DFT results

crystal & case & method & remark & log10 of the upper-bound first-order rate constant (s⁻¹) at 300 °C under 100 Pa of N$_2$ \\
\hline
gas-phase reaction Ru(PhEt)(chd) → Ru(chd) + PhEt & PhEt: ethylbenzene, chd: 1,3-cyclohexadiene & a collision-limit estimate on PBE0-D3(BJ) with Lindemann falloff & not checked against measurements & -7.5 \\
gas-phase reaction SiBrCl3 → SiBrCl2 + Cl & - & a collision-limit estimate on r2SCAN-D4//PBE0-D3(BJ) with Lindemann falloff & not checked against measurements & -22.9 \\
gas-phase reaction AlH2(CH3) → AlH2 + CH3 & - & a collision-limit estimate on CCSD(T)//PBE0-D3(BJ) with Lindemann falloff & not checked against measurements & -14.5 \\
gas-phase reaction Hf(CH3)2Cp2 → Hf(CH3)2Cp + Cp & - & a collision-limit estimate on ωB97M-V//PBE0-D3(BJ) with Lindemann falloff & not checked against measurements & -18.2 \\